BaSrSb4O12 (P2/m), [100] axis strained uniaxially by +0.75% by vdW-DF2 -> electron effective mass 0.40 m0
GaAlN2 (P3m1), P3m1 ordering, 12% unlike pairs by DFT-PBEsol -> energy measured from that of the P3m1 ordering with an unlike-pair fraction of 25% -1.026 meV atom⁻¹
SrCa3Zn2N4 (Amm2) by DFT-PBEsol -> electron effective mass 1.28 m0
chromium sulfide bromide (Pmmn), collinear AFM, moments changing sign from one (110) plane to the next by LDA+U (remark: doubtful: it includes the strain energy of another functional's geometry) -> energy relative to the FM-initialized state 42.50 meV per Cr atom